Calculated properties

Q: What does r²SCAN+D3(BJ) give for Sb substituting for Sn in Mg4HfSnO8 [F-43m] (1 in 4)?
A: The net spin magnetization integrated over the cell is 1 μB and the largest atomic spin magnetic moment is 0.143 μB.

Q: What does r2SCAN give for CaPuO4 [R-3m] (remark: doubtful)?
A: The density of states N(E) averaged over approximately E_F ± 0.4 eV is 0.472 states/eV per atom and the electron spin polarization in an energy window around E_F is 99.98 %.

Q: What does HSE06 give for a (100)-oriented surface of TiGeO4 [C2/m] (14.0 Å thick)?
A: The EA is 3.59 eV.

Q: What does PBEsol give for Sc4Pb3Ge5 [Cm]?
A: The density of states N(E) averaged over approximately E_F ± 0.4 eV is 0.497 states/eV per atom, the G_Hill is 42.45 GPa, the Young's modulus E in the Hill approximation is 107.3 GPa, the frequency of the highest optical mode at Γ in the computed cell is 235.5 cm-1, the excess enthalpy over a mechanical mixture of Cmcm ScGe2 and Cmcm ScPb2 is 99.81 meV per atom and the Hill-averaged Poisson ratio is 0.264.

Task: estimate the vdW-DF2 result for a sheet of PbZnSe2 [P63mc] (1-layer) (remark: doubtful).
Answer: valence band maximum below the vacuum level 3.21 eV

Task: estimate the PET-OMat-S (machine-learned potential) result for a neutral vacant Al site (site 4 of 4) in In2Al4PSb5 [P1] (supercell size: 24 atoms, reference: pure elements).
Answer: E_form 2.81 eV

Q: What does PBEsol give for a (010)-oriented surface of ordered Si1.5Ge0.5C [Cm] (7.8 Å thick)?
A: The density of states N(E) averaged over approximately E_F ± 0.2 eV is 0.209 states/eV per atom.

Task: estimate the GAM result for Ti4CuAl3 [P3m1].
Answer: density of states N(E) averaged over approximately E_F ± 0.4 eV 0.912 states/eV per atom

Task: estimate the r2SCAN result for Sr2FeTaO6 [Fm-3m] (remark: not the ground state).
Answer: unit-cell edge length a 7.954 angstrom

Task: estimate the r2SCAN result for a (101)-oriented surface of TaMoN [P4/nmm] (5.7 Å thick).
Answer: E_surf 3.48 J m⁻²

Q: What does HSE06 give for Ba2NiZn [R3m] (remark: doubtful: it includes the strain energy of another functional's geometry)?
A: The heat of formation is -0.11 eV/atom.

Q: What does HISS give for a Hf-for-Cr substitution in C15 TiCr2 (1 out of 16)?
A: The density of states N(E) averaged over approximately E_F ± 0.4 eV is 0.461 states/eV per atom.

Q: What does HSE06 give for a neutral Sc vacancy (13-fold site) in Sc8Te [P-62m] (27-atom cell, Te-rich) (remark: doubtful: it includes the strain energy of another functional's geometry)?
A: The E_form is 2.15 eV.

Q: What does HSE06 give for an Ir-for-Mg substitution in antifluorite Mg2Ge (1 out of 32) (remark: doubtful: a hybrid seldom loses a moment, so this one has probably kept a false state from its start)?
A: The calculated largest E_g near the Fermi energy is 0.344 eV, the calculated highest occupied to lowest unoccupied eigenvalue gap is 0.000 eV, the net spin magnetization integrated over the cell is 0.000 μB and the largest atomic spin magnetic moment is 0.000 μB.
Measurements on undoped Mg2Ge (Fm-3m) find a band gap of 0.57 eV.

Q: What does SevenNet-0 (machine-learned potential) give for Ti2Mo2AlC3 [P3m1]?
A: The elastic modulus C44 is 66.74 GPa and the Hill-averaged Poisson ratio is 0.332.

Q: What does PBEsol give for Mg substituting for In in BaAuIn2Ge [I4mm] (1 in 10)?
A: The density of states N(E) averaged over approximately E_F ± 0.4 eV is 0.363 states/eV per atom.

Q: What does v2-sregTM give for Mo3ReS4Se4 [Imm2]?
A: The density of states N(E) averaged over approximately E_F ± 0.4 eV is 0.240 states/eV per atom.

Task: estimate the r²SCAN+D3(BJ) result for a neutral H interstitial in ZrPtSe2Te2 [P-3m1] (24-atom cell).
Answer: density of states N(E) averaged over approximately E_F ± 0.4 eV 0.208 states/eV per atom

Task: estimate the PBEsol+DMFT result for Fe3Si [P63/mmc].
Answer: calculated band gap 0.00 eV
Experimentally, Fe3Si (Fm-3m) has a band gap of 0 eV (metallic, no gap).

Task: estimate the SOGGA result for NpSb2 [Cmce].
Answer: calculated band gap 0.00 eV

Task: estimate the r2SCAN result for a neutral In vacancy (next to 6 Ag and 2 In) in Sr3Ag8In3 [C2/m] (28-atom cell).
Answer: density of states N(E) averaged over approximately E_F ± 0.4 eV 0.416 states/eV per atom

Q: What does PBEsol+D3(BJ) give for GaAl2As3 [P63mc]?
A: The calculated band gap is 1.01 eV.

Task: estimate the r2SCAN result for the neutral H interstitial in ordered Cs0.5Na0.5C [Pbcm] (supercell of 32 atoms).
Answer: net spin magnetization integrated over the cell 1 μB and largest atomic spin magnetic moment 0.068 μB

Task: estimate the PBEsol result for Ti3Pt [Pm-3n].
Answer: unit-cell edge length a 4.982 angstrom
In the lab, it shows a = 5.032 Å (A15).

Q: What does r²SCAN+SOC give for the (110) surface of Ba2Au [Fd-3m] (11.6 Å film) (remark: doubtful: it includes the strain energy of another functional's geometry)?
A: The E_surf is 0.45 J m⁻².

Task: estimate the SG4 result for a (010)-oriented surface of RuBiAs [P21/c] (12.9 Å thick).
Answer: density of states N(E) averaged over approximately E_F ± 0.2 eV 0.537 states/eV per atom

Q: What does PBEsol give for Li2SiTeSe2 [Cmc21]?
A: The cell volume per atom is 24.6 Å³/atom.

Task: estimate the MGGAC result for a (10-10)-oriented surface of CaY3 [P63/mmc] (12.6 Å thick).
Answer: work function φ 3.25 eV

Q: What does PBEsol give for a Cd-for-Ga substitution in Ga3VO7 [R3m] (1 out of 9)?
A: The net spin magnetization integrated over the cell is 1 μB and the largest atomic spin magnetic moment is 0.151 μB.

Task: estimate the r²SCAN+SOC result for a Sn-for-Hf substitution in ScHfN2 [P4/mmm] (1 out of 8).
Answer: density of states N(E) averaged over approximately E_F ± 0.4 eV 0.247 states/eV per atom

Q: What does r2SCAN give for a neutral Zn-on-In antisite in ZrRhZnIn [F-43m] (32-atom cell)?
A: The density of states N(E) averaged over approximately E_F ± 0.4 eV is 0.440 states/eV per atom.

Q: What does PET-MAD-S 1.6 (machine-learned potential) give for a La-for-Sr substitution in BaSrZnAl [R3m] (1 out of 7)?
A: The substitution energy is -0.06 eV.